DFT results

Q: What does PBEsol+DMFT give for Ti4AsSiN2 [#187]?
A: The max. long-lived d moment (PM state) is 0.100 μB, the highest instantaneous on-site magnetic moment of the d electrons is 1.556 μB and the quasiparticle mass enhancement is 1.167.

Q: What does PBEsol give for Pb3CdSeTe3 [Amm2]?
A: The K0 is 32 GPa.

Experiment gives Ge2S3 (amorphous) a Poisson's ratio of 0.244 (glass).
Task: estimate the rVV10 result for Ge2S3 [#148].
Answer: second-order elastic constant C33 32.60 GPa, second-order elastic constant C44 22.73 GPa and Hill-averaged Poisson ratio 0.291

Q: What does PBEsol give for Ca2Mg4TeS5 [#12]?
A: The volume per atom is 20 Å³ per atom.

Task: estimate the PET-MAD-S 1.6 (machine-learned potential) result for CsCl-type iron monosilicide (biaxially strained by +3% in the (001) plane).
Answer: energy difference ΔE with respect to the unstrained lattice 24.32 meV/atom and average of the two in-plane principal stresses (tension taken as positive) 12.12 GPa

Q: What does r²SCAN give for InGaAlVAs4 [#6] (ε_[100] = +0.8%, uniaxial)?
A: The net magnetic moment μ is 0.2 Bohr magnetons per atom.

Task: estimate the PBEsol result for HfZr2 intermetallic [#139].
Answer: bulk resistivity × MFP, basal plane 5.922 10⁻¹⁶ Ω m² and (ρλ)_c 7.578 10⁻¹⁶ Ω m²

Q: What does PBEsol give for lead cadmium tin selenide (PbCdSn2Se4) [#12] (remark: without LO-TO splitting)?
A: The highest Γ-point phonon frequency is 149 cm^-1.

Task: estimate the PET-OMAD-S (machine-learned potential) result for Rh5Ru intermetallic [#123].
Answer: VRH shear modulus G 186.0 GPa, modulus of elasticity (Hill average) 457.9 GPa, second-order elastic constant C11 557.8 GPa, second-order elastic constant C12 118.5 GPa, second-order elastic constant C13 177.9 GPa and second-order elastic constant C33 486.7 GPa

Task: estimate the PBEsol result for Y4Co4Si3Ge [#107].
Answer: isotropic aggregate VP 5.458 km s⁻¹, aggregate shear-wave velocity VS 3.100 km s⁻¹ and Debye temperature from elastic wave velocities 399.1 K

Task: estimate the r²SCAN result for NbSiAs [#129] ((110)-plane biaxial strain: -3%, cell clamped out of plane).
Answer: electron-phonon coupling constant λ 0.185 and electronic MFP λe (T = 300 K) 14.29 nm

Experiment gives MnS2 (pyrite, Pa-3) an ordered moment of 5 μB (for Mn).
Q: What does HSE06 give for MnS2 (manganese disulfide) [#166]?
A: The highest spin magnetic moment among all atomic sites is 3.385 μB.

Task: estimate the HSE06 result for ordered Sn0.25Ge0.75S2 [#1].
Answer: ρ_calc 3.069 g cm⁻³, mean distance to the closest neighbouring atom 2.235 Å, lattice parameter a 5.914 Å, b-axis lattice constant 6.086 Å, lattice parameter c 10.19 Å and mean nearest-neighbour (NN) distance of tin for a coordination number of 4 2.421 Å

Q: What does r²SCAN give for Pb4Ir2Pt2C3N [#69]?
A: The lowest optical phonon frequency at Γ (imaginary shown as negative) is -43.65 cm^-1.

Q: What does r²SCAN give for Ga2AlPAs2 [P3m1] (at 8 GPa)?
A: The calculated energy gap is 1.4 eV.

Task: estimate the HSE12 result for LaIr intermetallic [#12].
Answer: density of states N(E) averaged over approximately EF ± 0.4 eV 0.521 states/eV per atom

Q: What does LDA give for wurtzite-stannite MgCu2SiS4 (biaxially strained by -1.2% in the (010) plane)?
A: The energy difference ΔE with respect to the unstrained lattice is 2.213 meV/atom and the average of the two in-plane principal stresses (tension taken as positive) is -1.664 GPa.

Task: estimate the vdW-DF2 result for TaVMoCu intermetallic [#216].
Answer: E_form 0.1 eV atom⁻¹

Task: estimate the SevenNet-l3i5 (machine-learned potential) result for SrTeF6 [C2/m] (remark: doubtful; without LO-TO splitting).
Answer: highest Γ-point phonon frequency 513 cm^-1

Task: estimate the PET-OMat-S+D3(BJ) (machine-learned potential) result for ordered Mg0.5Hg0.5Te [#115] (biaxially strained by -0.5% in the (001) plane).
Answer: lowest optical phonon frequency at Γ (imaginary shown as negative) 22.92 cm^-1

Task: estimate the PBEsol result for Ba2BN2Cl [#166].
Answer: VRH shear modulus G 11.60 GPa, modulus of elasticity (Hill average) 32.03 GPa, second-order elastic constant C11 73.20 GPa, second-order elastic constant C12 39.08 GPa and second-order elastic constant C13 31.50 GPa

Task: estimate the MACE-MPA-0 (machine-learned potential) result for FeRhCo4 intermetallic [#38].
Answer: volume per atom 12 Å³ per atom

Task: estimate the PBEsol result for Cd3In2GaP3Se3 [#8].
Answer: lowest optical phonon frequency at Γ (imaginary shown as negative) 43.30 cm^-1

Task: estimate the r2SCAN+rVV10 result for Y2HfZrSb2 [Immm].
Answer: volume per atom 25 Å³ per atom

Task: estimate the PBEsol result for potassium indium copper phosphide (KIn2Cu3P2) [#166] (using the KNa2Cu3P2 cell parameters).
Answer: lowest optical phonon frequency at Γ (imaginary shown as negative) 50.00 cm^-1

Task: estimate the PBEsol result for potassium sodium thallium iodide (KNaTl2I4) [#10] (ε_[100] = +3%, uniaxial).
Answer: calculated energy gap 2.6 eV

Task: estimate the HSE06 result for SrIrSn [P4/nmm].
Answer: density of states N(E) averaged over approximately EF ± 0.2 eV 0.433 states/eV per atom, VRH shear modulus G 36.99 GPa, modulus of elasticity (Hill average) 91.23 GPa, second-order elastic constant C11 141.7 GPa, second-order elastic constant C12 43.45 GPa and second-order elastic constant C13 29.81 GPa

Task: estimate the r2SCAN+SOC result for Hf8TeSeS2 [#44].
Answer: density of states N(E) averaged over approximately EF ± 0.4 eV 0.418 states/eV per atom

Task: estimate the HSE06 result for BaPtZn intermetallic [#194] (remark: without LO-TO splitting).
Answer: highest Γ-point phonon frequency 168 cm^-1

Q: What does WC give for VPt intermetallic [#221] (using the VRu cell parameters)?
A: The highest spin magnetic moment among all atomic sites is 1.123 μB.

Task: estimate the HSE06 result for rubidium technetium fluoride (RbTcF6) [#225] ((110)-plane biaxial strain: +3%, cell clamped out of plane) (remark: doubtful).
Answer: calculated lowest direct band-gap energy E_dir 2.157 eV

Task: estimate the PBEsol result for Sr2Zn4AlGaGe2 [Amm2] (remark: doubtful: it relaxed to a cell whose proportions differ from the given one's by over 8%).
Answer: K0 63 GPa